Simulation summary

a free-standing (001) film of 6 cation layers cut from antipolar orthorhombic (Pbca) ZrO2, indexed on a 10.1 × 5.3 × 5.1 Å cell, with 2 × (O replaced by NH) on each face per 53 Å² cell by r²SCAN+rVV10 (remark: not checked against measurements; sensitive to the arrangement of H) => magnitude of the vacuum potential step across the slab 0.00 eV
pristine tantalum (110) substrate, N atom (in C6H14NSi; bonded to 2 C and Si) of reacted SiH3(NiPr2) (split into C6H14NSi (on Ta) and 3 × H (on Ta)), adsorbed at an areal density of 0.81/nm² by r²SCAN ΔSCF on r²SCAN+rVV10 geometries (remark: not checked against measurements; other products may be lower) => N 1s CLS (reference: N bonded to 2 C and Si in SiH₃(NiPr₂) gas, WF of the adsorbate-free surface added) -1.27 eV, initial-state part of the N 1s shift (relative to N bonded to 2 C and Si in gaseous SiH3(NiPr2), after adding the adsorbate-free surface's work function) 1.20 eV, final-state (screening) part of the N 1s shift (relative to N bonded to 2 C and Si in gaseous SiH3(NiPr2), after adding the adsorbate-free surface's work function) -2.47 eV
planar-constrained hexagonal h-AlN doped with Zr on 6.25% of cation sites and charge-balanced by 2.08% cation vacancies, in-plane lattice fixed to that of wurtzite (0001) at 0% biaxial strain, one Al₄₄Zr₃N₄₈ special quasirandom structure by LDA (remark: not checked against measurements) => lattice parameter a 3.134 Å, lattice constant c 4.386 Å
MgZnO₂, Pmc2₁ phase, with 6.25% of Zn replaced by Al (1.3 × 10^21 cm^-3), ordered alloy, neutral dopants in a periodic supercell, undoped r2SCAN lattice parameters, without SOC by HSE06 on r²SCAN geometries (remark: this method missed its lab check) => calculated electron-induced band gap change in the pristine host (jellium model, equal carrier density) -0.164 eV, optical bandgap increase of the undoped host with as many excess electrons in a homogeneous neutralizing background 0.994 eV, conductivity effective mass of the undoped host with an equal electron concentration in jellium 0.473 m_0, unscreened plasma frequency of the undoped host with the same number of electrons in a jellium background 1.96 eV
the gas-phase protolysis Mo(CH2CHCH2)4 + HI → Mo(CH2CHCH2)3I + CH3CHCH2 by ωB97X-D3(BJ) => ΔSr(T = 298 K, P = 1 bar) 75.8 J/(mol K), ΣZPE(products) − ΣZPE(reactants) 2.9 kJ/mol
Ag(100) + 0.8 F/nm² (adsorbed on the bare surface), periodic surface cell, 1.33 nm² in area by r²SCAN+rVV10 => Q_Bader (mean) of added F bound to 4 Ag -0.74 e, average F–Ag bond length of added F bonded to 4 Ag 2.416 Å
amorphous In-Ga oxide (In:Ga = 3:1), O atom (bonded to 4 In; 3.17 Å from the defect) at interstitial H (charge -1; as a hydroxyl; nearest metals In at 2.3 Å, In at 2.4 Å, In at 2.7 Å, In at 2.9 Å and In at 2.9 Å) by HSE06 on r²SCAN geometries (remark: such values missed their lab check; a learned potential made the glass; metals trap two of the electrons, and in HSE06 such forms are almost never as stable as charge +1) => oxygen-17 quadrupolar coupling C_Q 1.89 MHz
amorphous In-Ga-Zn oxide (In:Ga:Zn = 1:4:1), O atom (bonded to 2 Ga and 1 Zn; 3.69 Å from the defect) at interstitial H (charge -1; as H on metal; nearest metals Zn at 1.6 Å, Ga at 1.8 Å, Ga at 2.4 Å, Ga at 2.8 Å and Ga at 2.9 Å) by LAK on r²SCAN geometries (remark: such values missed their lab check; a learned potential made the glass; usually not the lowest form at this charge; includes a lasting rearrangement of the glass) => oxygen-17 quadrupolar coupling C_Q 4.61 MHz